Crystal, System, Functional, Remark, ⁹¹Zr anisotropic hyperfine coupling constant b (A∥ = a + 2b) [MHz]
monoclinic zirconium(IV) oxide, "N incorporated on the O sublattice next to Sr incorporated on the Zr sublattice, charge +2, spin 1/2, on the O site with 3 Zr at a mean 2.09 Å, about C1 symmetry, nucleus: Zr with 6 O at 2.07 to 2.20 Å and 1 N at 2.41 Å, 2.41 Å from the atom with the most spin", PBEsol on HSE06 geometries, the isotropic part lacks core polarization, 0.52